| Formula | Case | Functional | Remark | Energy referenced to the polar Pca21 structure [meV per formula unit] |
|---|---|---|---|---|
| lanthanum- and chlorine-doped tetragonal Hf₀.₅Zr₀.₅O₂ (space group P42/nmc) with La on 6.25% of the cation sites and Cl on 3.12% of the anion sites | σ = 0, single SQS configuration, Hf₁₅Zr₁₅La₂O₆₂Cl₂ | LDA | the same calculation in r2SCAN+rVV10 missed its lab check; the tetragonal cell is distorted, and is tetragonal only on average | 20.8 |
| P21/c-phase Hf₀.₅Zr₀.₅O₂ with 12.5% of the cation sites taken by Gd and 6.25% of the anion sites taken by F | σ = 0, single SQS configuration, Hf₁₄Zr₁₄Gd₄O₆₀F₄ | HSE06 on r²SCAN+rVV10 geometries | not checked against measurements | -55.6 |
| oxygen-deficient monoclinic HfO₂ (P21/c) with La at a cation fraction of 6.25%, compensating vacancies at 1.56% of the oxygen positions and plane-by-plane dopant filling of contiguous cation planes normal to the polar cell's b axis | Hf₃₀La₂O₆₃ cell at its equilibrium lattice parameters | LDA | not checked against measurements | -26.4 |
| non-polar orthorhombic (Pbcn) Hf0.75Zr0.25O2 with Mg on 6.25% of the cation sites and compensating vacancies on 3.12% of the O sites | stress-free, one quasi-random Hf23Zr7Mg2O62 cell | PBEsol | not checked against measurements | 94.8 |
| tetragonal Hf₀.₅Zr₀.₅O₂:Sc,P (P42/nmc, 9.38% Sc and 9.38% P relative to all cations) | σ = 0, single SQS configuration, Hf₁₃Zr₁₃Sc₃P₃O₆₄ | LDA | the same calculation in r2SCAN+rVV10 missed its lab check; the tetragonal cell is distorted, and is tetragonal only on average | -134.3 |
| (Mg, W) co-doped monoclinic HfO₂ (P21/c) with 6.25% Mg and 6.25% W on the cation sites | σ = 0, single SQS configuration, Hf₂₈Mg₂W₂O₆₄ | r2SCAN | not checked against measurements | -55.0 |
| Pr:Hf₀.₅Zr₀.₅O₂ in the antipolar Pbca phase, 6.25 cation% Pr, with compensating V_O on 1.56% of O sites | σ = 0, single SQS configuration, Hf₁₅Zr₁₅Pr₂O₆₃ | PBEsol | not checked against measurements | -8.0 |
| antipolar orthorhombic (Pbca) ZrO2 with Sc on 3.12% of the cation sites and Cl on 1.56% of the anion sites | stress-free, one quasi-random Zr31ScO63Cl cell | LDA | not checked against measurements | -14.3 |
| orthorhombic antipolar HfO₂ (space group No. 61, Pbca) containing silicon on 6.25% and cerium on 6.25% of its cation sites | σ = 0, single SQS configuration, Hf₂₈Si₂Ce₂O₆₄ | PBEsol | not checked against measurements | 13.8 |
| orthorhombic antipolar HfO₂ (space group No. 61, Pbca) containing silicon on 6.25% and titanium on 6.25% of its cation sites | σ = 0, single SQS configuration, Hf₂₈Si₂Ti₂O₆₄ | r2SCAN | not checked against measurements; the polar phase is strongly distorted | 36.7 |
| monoclinic (P21/c) HfO2 with Sc on 6.25% of the cation sites and Mo on 3.12% of the cation sites | stress-free, one quasi-random Hf29Sc2MoO64 cell | r²SCAN+rVV10 | not checked against measurements | -43.0 |